Simulation summary

We ran PBEsol+D3(BJ) on Sr2NBr in R-3m and found that its calculated widest gap near the Fermi level is 1.808 eV and its calculated gap between filled and empty levels is 1.808 eV.
We ran PBEsol on the neutral point defect V_F (2-fold site) in TlAlF4 in I4/mcm (simulation box of 24 atoms) and found that its net spin moment of the cell is 1 μB and its largest spin moment on one atom is 0.050 μB.
When zincblende AlP in F-43m is calculated with GFN1-xTB (tight binding), the volume is 21 Å³ per atom.
When a (11-20)-oriented surface of NbCrAlC in P-6m2 (7.4 Å thick film) is calculated with r²SCAN (remark: doubtful: it includes the strain energy of another functional's geometry), the surface energy is 2.3 J/m².